Simulation summary

Calculations on H at the Σ3 (112)[1-10] symmetric tilt grain boundary in fcc Cu (interstitial, 1.6 solute atoms per nm²) with r²SCAN yield a shortest H-Cu distance of 1.73 Å, a Bader charge of the H solute of -0.27 e and an expansion normal to the boundary, relative to the clean one of 0.04 Å.